First-principles data

Within PBEsol, a neutral Br vacancy (site 2 of 3) in Sr4BiBr5 (space group C2/m) (30-atom cell, from the pure elements) is found to have a formation energy of 4.18 eV.
Within r2SCAN, the (100) face of RuSn2 (space group I4/mcm) (thickness t = 12.7 Å) is found to have a density of states within about 0.2 eV of the Fermi level of 0.683 states/eV per atom.
Within MACE-MPA-0 (machine-learned potential), the neutral O vacancy (VO) (site 2 of 3) in BaSn2O3 (space group Pca21) (24-site supercell, all Δμ = 0 relative to the elemental phases) is found to have a formation energy of 4.04 eV.
The neutral Au vacancy (VAu) (site 1 of 2) in Zr3Ti3Au2 (space group Pmm2) (periodic cell with 32 atoms) was studied in r2SCAN, where its density of states within about 0.4 eV of the Fermi level equals 1.063 states/eV per atom.
Within PBEsol, the (100) face of In2Sn5 (space group Immm) (thickness t = 8.4 Å) is found to have a mean distance to the nearest neighbour of 3.082 Å and a shortest distance between two atoms of 2.947 Å.
Within PBEsol, the (010) face of Na3Sr2CaSb2Bi (space group Amm2) (thickness t = 20.9 Å) is found to have an electron affinity of 2.31 eV.
Within r2SCAN, Nb10Ga3Sn3 (space group P1) is found to have a density of states within about 0.4 eV of the Fermi level of 0.591 states/eV per atom.
Within PBEsol, a neutral S vacancy (site 3 of 3) in TiSn3S7Se (space group R3m) (24-atom cell, from the pure elements) is found to have a formation energy of 1.14 eV.
The neutral S vacancy (VS) (next to 1 S) in a sheet of AsS2 (periodic cell with 30 atoms) was studied in HISS, where its ionization energy equals 6.30 eV.
The (11-20) face of YZr3C2S2 (space group P3m1) (thickness t = 8.6 Å) was studied in HSE06 (remark: doubtful: it includes the strain energy of another functional's geometry), where its surface energy equals 2.08 J/m2.
Within LDA, the neutral Sn vacancy (VSn) (site 1 of 4) in La3Co2Sn7 (space group P2/m) (periodic cell with 24 atoms) is found to have a density of states within about 0.4 eV of the Fermi level of 0.664 states/eV per atom.
Within r2SCAN, the (100) face of SrSiAs2O8 (space group C2/m) (thickness t = 7.9 Å) is found to have a surface energy of 2.08 J/m2.